DFT results

[r2SCAN] Li4Sr3Sb4 (Immm): enthalpy of formation = -1.0 eV/atom
[r2SCAN] Ti2SnO5 (Pmmn): enthalpy of formation = -2.7 eV/atom